DFT results

| Crystal | Space group | Method | Result |
|---|---|---|---|
| ThLiCsF6 | P312, no. 149 | DFT (r2SCAN) | heat of formation -3.75 eV atom⁻¹ |
| Ca2SnN | Cmcm | DFT (r2SCAN) | imaginary part of the interband dielectric function at 0.5 eV 0.74; imaginary part of the interband dielectric function at 0.75 eV 1.6; imaginary part of the interband dielectric function at 1 eV 3.3; imaginary part of the interband dielectric function at 1.25 eV 5.5; imaginary part of the interband dielectric function at 1.5 eV 8.0; imaginary part of the interband dielectric function at 2 eV 8.6 |
| C4H6FeO6 | P2_12_12_1, no. 19 | r2SCAN+U+rVV10 | electron DOS mass m_de 12 m_0; effective density of states at the conduction band edge at 300 K 9.9e+20 cm^-3; CB1–CB2 separation within the CBM spin channel 0.00 eV; m_dh* 24 m_0; hole effective density of states (Nv) at 300 K 2.9e+21 cm^-3; spacing between the uppermost valence band and the next one of like spin 0.00 eV |
| Ga4Ag4Y3 | Immm, no. 71 | DFT (r2SCAN) | free-carrier plasma frequency 4.13 eV; RMS Fermi velocity 5.58 ×10⁵ m/s; λ × ρ_0 17.1 ×10⁻¹⁶ Ω m²; lowest free-carrier plasma energy 2.62 eV; Drude plasma energy (maximum over directions) 5.46 eV; product of resistivity and electron mean free path along the most favourable axis 10.6 ×10⁻¹⁶ Ω m² |
| Ba4AgSn3O12 | Im-3m | DFT (r2SCAN) | mean Ag Bader volume 11.5 Å^3; mean Ba Bader volume 21.8 Å^3; mean Sn Bader volume 9.5 Å^3; mean O Bader volume 13.0 Å^3 |
| Ba2PaN3 | C2/m | DFT (r2SCAN) | valence-band separation E_v1 − E_v2 0.17 eV |
| Zn4As2Se | Cmcm | hybrid DFT (HSE06) | calculated bandgap energy 1.12 eV |
| Zn6Hf6O | Fd-3m, no. 227 | DFT (r2SCAN) | shear modulus G 67.8 GPa; Young's modulus 174 GPa; Poisson's ratio 0.28; ρ_calc 11.7 g/cc; bulk modulus of elasticity 134 GPa; elastic anisotropy (universal index) 0.00 |